DFT results

| Crystal | Space group | System | Theory | Remark | Top optical phonon [cm-1] |
|---|---|---|---|---|---|
| orthorhombic Ti₅Mo₂C₃N₄ | Imm2 | - | PET-OMAD-S (machine-learned potential) | without LO-TO splitting | 687 |
| hexagonal Ta₂CN | P6̄m2 | - | SevenNet-0 (machine-learned potential) | without LO-TO splitting | 603 |
| germanium carbide (GeC) | - | ultrathin sheet, uniaxial strain εxx = +1.6%, x ∥ shortest lattice vector | GFN1-xTB (tight binding) | without LO-TO splitting | 788 |
| AuAlSSe | Pmn21 | - | MACE-MPA-0 (machine-learned potential) | without LO-TO splitting | 360 |
| HfCo2 | Fd-3m | at 12 GPa | LDA | without LO-TO splitting | 377 |
| monoclinic titanium orthosilicate (TiSiO₄) | P2 | -3% [001] uniaxial strain | SevenNet-l3i5 (machine-learned potential) | without LO-TO splitting | 1091 |
| trigonal lead gallium sulfide (Pb₂Ga₂S₅) | P3̄m1 | - | LDA | without LO-TO splitting | 305 |
| D03-ordered triiron aluminide | - | pressure: 2.5 GPa | GGA-PBEsol | without LO-TO splitting | 376 |
| orthorhombic cobalt hafnium niobium silicide (Co₄HfNbSi₄) | Cmmm | - | PET-OMat-S (machine-learned potential) | without LO-TO splitting | 516 |
| monoclinic WGe₃O₈ | C2 | - | LDA | without LO-TO splitting | 958 |
| orthorhombic Cd₃Se₂Te | Cmc2₁ | -2.4% [100] uniaxial strain | PET-OMAD-S+D3(BJ) (machine-learned potential) | without LO-TO splitting | 203 |
| tetragonal Pt₂NBr | P4̄m2 | - | optB88-vdW | without LO-TO splitting | 644 |
| ruthenium (Ru) | - | -1% biaxial strain parallel to (0001) | GFN1-xTB (tight binding) | without LO-TO splitting | 198 |
| Sn₂STe | - | ultrathin sheet | GGA-PBE | without LO-TO splitting | 271 |
| orthorhombic AlB₃N₄ | Imm2 | pressure: 1.5 GPa | PBE+D3(BJ) | without LO-TO splitting | 1531 |
| Ga2PSb | R3m | at 8 GPa | GGA-PBEsol | without LO-TO splitting | 385 |